DFT results

Compound  Symmetry  System  Theory  Remark  Result
MoNa2F6  P-31m  neutral Na interstitial (Na_i), 27-atom supercell  AM05  -  net spin moment of the cell 6.999 μB; largest spin moment on one atom 1.969 μB
SnAgPd4(100) slab  C2/m  film 16.8 angstroms in thickness  r2SCAN+D3(BJ)  -  calculated band gap 0.00 eV
Ca2ScO3  Immm  (001) surface, 14.8 Å film  HSE03  -  work function 3.41 eV
InRu2Pa  I4/mmm  substitutional Sn on the In site (SnIn), 12.5% Sn-doped, under -0.8% (001) epitaxial strain  LDA  doubtful: the average over energy may be far from the value at the Fermi level itself, and can even change the other way  density of states within about 0.4 eV of the Fermi level 1.065 states/eV per atom
BiSr2RbO5(100) slab  Immm  film 4.2 angstroms in thickness  r²SCAN  -  ionization energy 4.39 eV
In2Cu2Sn  C2/c  (001) surface, 5.7 Å film  HSE06  -  calculated band gap 0.00 eV
Fe2CdCaGe4O12  C2  -  TM  -  net magnetic moment 0.00 μB/atom
In4Ga3AlSe8  P-42m  Cd substituting for In, 1 in 8  GGA-PBEsol  -  density of states within about 0.4 eV of the Fermi level 0.169 states/eV per atom
YGaN2  P3m1  (11-20) surface, 5.3 Å film  HSEsol  -  calculated band gap 2.04 eV
Sr4CaO5  I4/m  (110) surface, 22.6 Å film  GGA-PBEsol  doubtful: two programs disagree under PBEsol  electron affinity 1.04 eV
Y5PdCu4  P4/mmm  (110) surface, 7.3 Å film  HSE06  -  work function 3.13 eV
Mg2BaLi2Si2  R-3m  -  rMS-RPBEl  -  density of states within about 0.2 eV of the Fermi level 0.080 states/eV per atom
Sr2GeO4  P21/c  substitutional S on the O site (SO) (site 1 of 4), site fraction 1/16  HSE06  -  substitution energy 2.54 eV
Au5Ag4Al  P4/mmm  -  EAM (force field)  doubtful: it relaxed to a cell whose proportions differ from the given one's by over 8%  volume 16.8 Å³/atom
Sc3As2S  Immm  -  SevenNet-l3i5 (machine-learned potential)  -  volume 19.8 Å³/atom
Cd8S7Se  Pmm2  neutral Cd monovacancy (VCd) (site 1 of 6), relative to the pure elements, supercell of 32 atoms  PET-OMat-S (machine-learned potential)  -  formation energy 3.66 eV
Au5Cr  Cmmm  neutral Cr on the Au site (CrAu) (site 2 of 3), 24-atom supercell  r²SCAN  -  density of states within about 0.4 eV of the Fermi level 0.389 states/eV per atom; spin polarisation near the Fermi level 6.09 %; net spin moment of the cell 4.401 μB; largest spin moment on one atom 4.040 μB
Cd2SeTe  P3m1  neutral Cd monovacancy (VCd) (next to 1 Se and 3 Te), relative to the pure elements, supercell of 36 atoms  vdW-DF  doubtful: it includes the strain energy of another functional's geometry  formation energy 1.52 eV
Ge5Si(001) slab  P21  H-passivated thin film, t = 11.8 Å  PET-OMAD-S (machine-learned potential)  doubtful: the cells may differ in a second way, such as a distortion that only some of them made, so their differences needn't come from the stated change  surface energy relative to the bulk and H2 molecules 0.395 J/m²
W  Pm-3n  Ti substituting for W (14-fold site), 3.12% Ti  TASK  -  density of states within about 0.4 eV of the Fermi level 0.380 states/eV per atom
Mn6Ge2P  P-62m  (10-10) surface, 5.5 Å film  GGA-PBEsol  -  work function 4.61 eV
MnFe4Co2  Fmm2  Ga substituting for Co (site 2 of 2), 25% Ga  optB88-vdW  -  density of states within about 0.4 eV of the Fermi level 1.137 states/eV per atom; spin polarisation near the Fermi level 0.29 %; net spin moment of the cell 24.38 μB; largest spin moment on one atom 2.545 μB
Zr4CN(110) slab  I41md  film 8.1 angstroms in thickness  r²SCAN  -  surface energy 2.41 J/m2
TcCoSr2O6(100) slab  I4/m  film 8.2 angstroms in thickness  N12  not the ground state  density of states within about 0.2 eV of the Fermi level 0.419 states/eV per atom; spin polarisation near the Fermi level -95.66 %; largest spin moment on one atom 2.394 μB